According to DFT (PBEsol), N2 Nb1 V1 [#194] has a bulk modulus of 314 GPa.

At the r2SCAN meta-GGA level, Al1 Cu3 Ga4 N4 V12 [#1] shows a bulk modulus of 220 GPa.

According to DFT (PBEsol), Fe1 Sc1 [#140] has a bulk modulus of 109 GPa.

According to r2SCAN meta-GGA, Al6 Mn1 Pd2 [#139] has a bulk modulus of 99 GPa.

According to r2SCAN meta-GGA, Pb1 S3 Zr1 [#62] has a bulk modulus of 32 GPa.

At the r2SCAN meta-GGA level, NiAs-type RhBi [#194] shows a bulk modulus of 128 GPa.

According to r²SCAN+U, Cr1 O6 V2 [#136] has a bulk modulus of 219 GPa.

According to r2SCAN meta-GGA, In5 Mn3 O12 [#187] has a bulk modulus of 184 GPa.

At the r2SCAN meta-GGA level, LaFeC2 [Cc] shows a bulk modulus of 137 GPa.

According to r²SCAN+rVV10, As4 Hg9 O16 [#161] has a bulk modulus of 69 GPa.

In experiments on K2ReCl6 (Fm-3m), the bulk modulus is 16.1 GPa. At the r²SCAN+rVV10 level, antifluorite potassium hexachlororhenate(IV) [#225] shows a bulk modulus of 21 GPa.

At the r2SCAN meta-GGA level, SmScFe2Si2 [P4/nmm] shows a bulk modulus of 90 GPa.

According to r2SCAN meta-GGA, CoGa4Al [I4/mcm] has a bulk modulus of 101 GPa.

At the r²SCAN+U level, H2 Mn3 O4 [#199] shows a bulk modulus of 66 GPa.

At the r²SCAN+U level, Cu6 O8 Th1 [#225] shows a bulk modulus of 135 GPa.

At the r2SCAN meta-GGA level, Be36 C28 Mg2 Ta8 V1 [#123] shows a bulk modulus of 221 GPa.

According to r2SCAN meta-GGA, LiMnPo2 [Pnnm] has a bulk modulus of 32 GPa.

According to r2SCAN meta-GGA, WRuIr2 [Cmcm] has a bulk modulus of 371 GPa.

At the r2SCAN meta-GGA level, Cu2 O5 Se1 [#15] shows a bulk modulus of 105 GPa.

At the r2SCAN meta-GGA level, Cs2(H3PO4)(SeO4) [P21/c] shows a bulk modulus of 21 GPa.

At the r²SCAN+rVV10 level, Tl3In2O5(OH)5 [Pm] shows a bulk modulus of 121 GPa.

According to r2SCAN meta-GGA, Ta1 W7 [#123] has a bulk modulus of 305 GPa.

According to r2SCAN meta-GGA, NiTh4N3 [Cmcm] has a bulk modulus of 149 GPa.

When AgInS2 (chalcopyrite, I-42d) is measured, the bulk modulus is 54.1 GPa. At the r2SCAN meta-GGA level, AIS (AgInS2) [#227] shows a bulk modulus of 79 GPa.

At the r2SCAN meta-GGA level, Cr1 Ga1 N1 V1 [#62] shows a bulk modulus of 157 GPa.

At the r²SCAN+rVV10 level, Po2 S1 Sb2 [#166] shows a bulk modulus of 35 GPa.

According to r²SCAN+U, Li4 Mn3 Nb2 Ni3 O16 [#1] has a bulk modulus of 120 GPa.

According to r²SCAN+U, Mn3TeO6 [R3] has a bulk modulus of 147 GPa.

According to r2SCAN meta-GGA, Ge1 Mn2 Rh1 [#119] has a bulk modulus of 137 GPa.

In the lab, CoO (rock salt, Fm-3m) shows a bulk modulus of 177.68 GPa (single crystal, 303 K, isothermal, Hill average, ultrasonic pulse). According to r²SCAN+U, cobalt monoxide (CoO) [#12] has a bulk modulus of 192 GPa.

According to DFT (PBEsol), Hf3VRu8Ge4 [Pm-3m] has a bulk modulus of 242 GPa.

At the r²SCAN+U level, Ca1 Co1 Cu1 F7 [#74] shows a bulk modulus of 69 GPa.